Simulation summary

Formula	Symmetry	Case	Functional	Remark	Result
cubic Si (silicon)	Fd-3m, cubic	indium on a silicon site at a coherent twin boundary (CTB) on (111), charge 0, with its carrier, as in a heavily doped crystal	r2SCAN (VASP)	not checked against measurements	segregation energy (on the site nearest the fault plane, negative if bound) -0.108 eV
clean Si(001)-2×1	-	neutral N atom on Si's site, 2.36 nm² cell	RPBE//r2SCAN+rVV10	r2SCAN+rVV10 missed its lab check; includes a rearrangement of the surface; the dopant has lost some of that site's bonds	segregation energy from the ninth atomic layer to the second atomic layer (negative if favourable) -0.99 eV
abstraction SnCl2(g) + SiH3(g) → SnCl(g) + SiH3Cl(g)	-	-	ωB97X-D3(BJ)	-	Hirshfeld charge on the Sn in the first product 0.26 e; Si-Cl distance (new bond in the second product) 2.05 Å; Si-Cl Mayer bond order (new bond in the second product) 1.13; Hirshfeld charge on the Si in the second product 0.34 e
bixbyite indium oxide	-	point defect V_In, charge -2, spin 1/2, on the In site with 6 O at a mean 2.19 Å, about C1 symmetry	PBEsol on HSE06 geometries	this charge is never the stable one	net spin on all the In atoms -0.02 electrons; net spin on all the O atoms 1.02 electrons
4H-silicon carbide	-	vacancy-assisted diffusion of substitutional tin on silicon sites, path: the lowest for long-range travel within one plane, charge -2	DFT-r2SCAN	a rival form or path lies close; not checked against measurements	migration volume (positive if pressure raises the barrier) -1.2 Å³
gas-phase dissociative ionization e⁻ + ReO2Me → Re(O)Me⁺ + O + 2 e⁻	-	-	PBE0-D3(BJ)//ωB97X-D3(BJ)	not checked against measurements; a ground state's spin is unsure	thermochemical threshold energy at 0 K 14.93 eV
the reaction CHCO* → CHC* + O* on Cu(111)	-	-	rev-vdW-DF2	this method missed its lab check	activation barrier from the adsorbed reactant 2.31 eV
InGaZnO4 quenched into the amorphous state at 3 K ps⁻¹	-	O atom (bonded to 1 In, 2 Ga and 1 Zn; 2.62 Å from the defect) at interstitial H (charge -1; as H on metal; nearest metals Ga at 1.6 Å, Zn at 1.8 Å, Zn at 2.5 Å, Ga at 2.6 Å and Zn at 2.7 Å)	LAK on r2SCAN geometries	such values missed their lab check; a learned potential made the glass; usually not the lowest form at this charge	quadrupole coupling C_Q of ¹⁷O 1.95 MHz
hydroxylated hexagonal La2O3(0001), with 10.0 OH per nm²	-	HfCl4 adsorbed, 1.20 nm² cell	transition-state theory on HSE06-D3(BJ)//r2SCAN+rVV10	not checked against measurements; includes a rearrangement of the surface; the slab has a lower form; the surface has many forms, and lower ones may exist	Arrhenius activation energy of molecular desorption (250 °C) 4.14 eV; log10 of the rate constant of molecular desorption in s⁻¹ (150 °C) -30.4; log10 of the rate constant of molecular desorption in s⁻¹ (250 °C) -20.9; log10 of the rate constant of molecular desorption in s⁻¹ (350 °C) -14.5; log10 of the rate constant of molecular desorption in s⁻¹ (450 °C) -9.9
trigonal SrAl2Si2	P-3m1, trigonal	r2SCAN structure	PBEsol + Boltzmann transport with a constant mean free path	not checked against measurements	transverse orbital magnetoresistance Δρ/ρ (averaged over three axes, with field times mean free path at 100 T nm) 2.4 %; transverse orbital magnetoresistance Δρ/ρ (averaged over three axes, with field times mean free path at 1000 T nm) 84 %; longitudinal orbital magnetoresistance Δρ/ρ (averaged over three axes, with field times mean free path at 100 T nm) 0.79 %; longitudinal orbital magnetoresistance Δρ/ρ (averaged over three axes, with field times mean free path at 1000 T nm) 14 %
Cl-transfer step from adsorbed SiH2Cl to the Rh(211) surface, SiH2Cl* → SiH2* + Cl*	-	-	rev-vdW-DF2	not checked against measurements; a bond is so stretched that an adsorbate may be little more than its pieces	reaction energy (each species adsorbed separately) -0.68 eV
reaction Mo((CH3)3CN)2(N(CH3)2)2* → Mo((CH3)3CN)(N(CH3)2)2* + (CH3)3CN* on Mo(110) precovered with 4.6 O per nm²	-	1.75 nm² cell	harmonic transition-state theory on RPBE//rev-vdW-DF2	may be too fast, as any rise to the separated fragments isn't counted; the reactant is unbound in this method, so this means little	log10 of the forward rate constant in s⁻¹ (200 °C) 9.7; log10 of the forward rate constant in s⁻¹ (300 °C) 10.3; log10 of the forward rate constant in s⁻¹ (400 °C) 10.7
unimolecular decomposition of NiI(NH2)(g) to Ni(NH2)(g) and I(g)	-	-	PBE0-D3(BJ)//ωB97X-D3(BJ)	not checked against measurements	bond dissociation energy at 0 K 3.11 eV
gas-phase protolysis Ru(C2H5)Cp(CO)2 + HCOOH → Ru(C2H5)(HCOO)(CO)2 + CpH	-	-	ωB97M-V//ωB97X-D3(BJ) (ωB97X-V for some structures)	this method missed its lab check on activation energies	activation enthalpy at 298 K (from separated reactants, singlet path) 139.6 kJ/mol
a-SiO2 with F coverage of 4.1 nm⁻²	-	O atom (in C4H8O; bonded to C, and to Si of the surface) of reacted butanal (inserted into a surface Si-O bond), coverage 0.69 per nm²	r2SCAN+rVV10	one small patch, and a learned potential made the glass; the surface is metastable, as it has a lower form; other products may be lower	bond length O-C 1.41 Å; bond length O-Si (to the surface) 1.60 Å; height above the adsorbate-free surface's top heavy atom -1.2 Å
amorphous 1:3:2 indium-gallium-zinc oxide	-	Zn atom (bonded to 5 O; 3.95 Å from the defect) at an O vacancy (charge 0; the missing O was bonded to 2 In, 1 Ga and 1 Zn; nearest metals In at 1.4 Å, Ga at 1.6 Å, In at 2.5 Å, Zn at 2.6 Å and Ga at 3.7 Å)	HSE06 on r2SCAN geometries	such values missed their lab check; a learned potential made the glass; the sign means little, as η is near 1	quadrupole coupling C_Q of ⁶⁷Zn 8.2 MHz
single Re adatom at an A-type step on Re(0001)	-	-	RPBE	-	energy at the step's foot relative to the terrace -1.008 eV
BaCuP	P63/mmc	r2SCAN structure	HSE06 + Boltzmann transport with a constant mean free path	the same calculation in r2SCAN missed its lab check; its Fermi surface is small, so slight doping could change this greatly; the mean Hall coefficient's sign depends on the scattering that is assumed; so anisotropic that a polycrystal's value can lie far from the mean	ordinary weak-field Hall coefficient at 295 K (negative if electron-like) (field along a) -739 ×10⁻¹⁰ m³/C; ordinary weak-field Hall coefficient at 295 K (negative if electron-like) (field along c) 1050 ×10⁻¹⁰ m³/C; ordinary weak-field Hall coefficient at 295 K (negative if electron-like) (averaged over directions) -142 ×10⁻¹⁰ m³/C
amorphous 3:1:2 indium-gallium-zinc oxide	-	O atom (bonded to 1 In and 2 Zn; 3.61 Å from the defect) at interstitial H (charge -1; as a hydroxyl; nearest metals Zn at 2.4 Å, Zn at 2.4 Å, Zn at 2.5 Å, In at 2.8 Å and In at 2.9 Å)	HSE06 on r2SCAN geometries	such values missed their lab check; a learned potential made the glass; metals trap two of the electrons, and in HSE06 such forms are almost never as stable as charge +1	quadrupole coupling C_Q of ¹⁷O 2.89 MHz
Si4O5N2 glass	-	one He atom	transition-state theory on rev-vdW-DF2 on r2SCAN+rVV10 geometries	not checked against measurements; a learned potential made the glass; uncertain by an order of magnitude or more; a real film may be far more permeable	log10 of the permeability in mol/(m s Pa) (dilute gas, 25 °C, median over 5 cells) -20.3; log10 of the permeability in mol/(m s Pa) (dilute gas, 200 °C, median over 5 cells) -17.6; log10 of the permeability in mol/(m s Pa) (dilute gas, 400 °C, median over 5 cells) -16.1; log10 of the permeability in mol/(m s Pa) (dilute gas, 900 °C, median over 5 cells) -14.7
hexagonal CaZnSi	P63/mmc, hexagonal	r2SCAN structure	HSE06 + Boltzmann transport with a constant mean free path	the same calculation in r2SCAN missed its lab check; its Fermi surface is small, so slight doping could change this greatly; the mean Hall coefficient's sign depends on the scattering that is assumed	ordinary weak-field Hall coefficient at 295 K (negative if electron-like) (field along a) -145 ×10⁻¹⁰ m³/C; ordinary weak-field Hall coefficient at 295 K (negative if electron-like) (field along c) 132 ×10⁻¹⁰ m³/C; ordinary weak-field Hall coefficient at 295 K (negative if electron-like) (averaged over directions) -52.4 ×10⁻¹⁰ m³/C
gas-phase dissociation Ge(OH)(OiPr) → Ge(OH) + OiPr	-	-	CCSD(T)//ωB97X-D3(BJ)	not checked against measurements	bond dissociation energy at 0 K 4.17 eV
Ge(110), with one H on each top Ge atom	-	surface Ge atom (bonded to 4 Ge; 2.0 Å below the surface's top heavy atom; one of 12 alike)	r2SCAN on r2SCAN+rVV10 geometries	-	Bader charge of Ge (ground state) 0.00 e; Bader charge of Ge (with the core hole, counting its charge) -0.36 e
amorphous Ta2O5 with 4.7 OH per nm²	-	H2 adsorbed on a full inhibitor layer of aniline (bound by aniline + OH* → C6H6N* + H2O; 3.9 per nm²), 1.27 nm² cell	r2SCAN+rVV10	this method missed its lab check on layers' densities and losses; one patch of a glass that a learned potential made; the slab has a lower form	molecular adsorption energy (negative if bound) -0.08 eV
MoHCp2 adsorbed on Mo/Si-terminated tetragonal MoSi2(110)	-	-	r2SCAN+rVV10//rev-vdW-DF2	the same calculation in rev-vdW-DF2 missed its lab check	formation energy (against Mo(s), CH4(g) and H2(g)) 10.92 eV
coherently strained Ti on Pd(110)	-	-	r2SCAN+rVV10	-	biaxial misfit strain (positive if stretched) (against fcc (110) at the same volume per atom) -5.0 %
gas-phase dissociation GeMeI2 → GeI2 + CH3	-	-	r2SCAN-D4//ωB97X-D3(BJ)	not checked against measurements	bond dissociation energy at 0 K 1.38 eV
one Bi atom on free-standing monolayer 1H-MoSe2 with two neighbouring empty Se columns	-	at the transition state for passing through	r2SCAN+rVV10	-	distance from the sheet's mid-plane 0.00 Å; Bader charge of Bi -0.22 e; Hirshfeld moment of Bi 0.02 μB; net spin moment 1 μB; shortest Bi-Mo distance 2.61 Å; deformation energy of the sheet 3.28 eV
monoclinic HfZrO4 (HZO)	Pc, monoclinic	O_i-O_i associate, polar orthorhombic phase, Hf and Zr in alternate (001) planes, charge +1, spin 1/2, about C1 symmetry, nucleus: Zr with 7 O at 2.04 to 2.25 Å, 2.18 Å from the atom with the most spin	DD-PBE0 on HSE06 geometries	this charge is never the stable one; the isotropic part is numerically unsure by about 3 MHz; the isotropic part lacks core polarization	isotropic ⁹¹Zr hyperfine coupling a 1.84 MHz
elementary step cyclo[CCCH2CH2CCHCH2CH]* → cyclo[CCCH2CH2CCCH2CH]* + H* on the Ir(111) surface	-	-	RPBE//rev-vdW-DF2	-	activation barrier from the adsorbed reactant 0.74 eV
octahedral-to-trigonal-bipyramidal coordination change from singlet [CdCl(H2O)5]⁺ to singlet [CdCl(H2O)4]⁺ in water	-	balanced by liquid water	ωB97M-V/SMD//B3LYP-D4 with no outer waters	not checked against measurements	standard Gibbs energy change at 25 °C 2.0 kJ/mol
amorphous 1:1:2 indium-gallium-zinc oxide	-	Zn atom (bonded to 3 O; to 4 O without the defect; 2.53 Å from the defect) at an O vacancy (charge +2; the missing O was bonded to 1 In and 3 Zn; nearest metals In at 2.1 Å, Zn at 2.3 Å, Zn at 2.5 Å, Zn at 2.8 Å and Ga at 3.4 Å)	HSE06 on r2SCAN geometries	such values missed their lab check; a learned potential made the glass	quadrupole coupling C_Q of ⁶⁷Zn 50.6 MHz